Calculated properties

Q: What does HSE06 give for rhombohedral Ag$_2$PbSeI$_2$ (No. 160)?
A: The calculated electronic band gap is 1.21 eV.

Task: estimate the HSE06 result for monoclinic Tl$_4$CaBr$_6$ (No. 12).
Answer: calculated electronic band gap 3.67 eV

Task: estimate the HSE06 result for rock-salt KBr (No. 225).
Answer: calculated electronic band gap 5.52 eV
In the lab, KBr (Fm-3m) shows a band gap of 7.5 eV.

Q: What does r²SCAN give for hexagonal LiGeP (No. 186)?
A: The calculated electronic band gap is 0.53 eV.

Q: What does r2SCAN+rVV10 give for tetragonal RbCuBr$_2$ (No. 140)?
A: The calculated electronic band gap is 2.73 eV.

Q: What does HSE06 give for cubic CuI (No. 225)?
A: The calculated electronic band gap is 0.87 eV.
As measured, CuI (F-43m) has a band gap of 3.0 eV.

Task: estimate the r²SCAN result for cubic ThOs (No. 221).
Answer: calculated electronic band gap 0.00 eV

Q: What does PBEsol give for tetragonal Na$_2$MgP (No. 129)?
A: The calculated electronic band gap is 0.00 eV.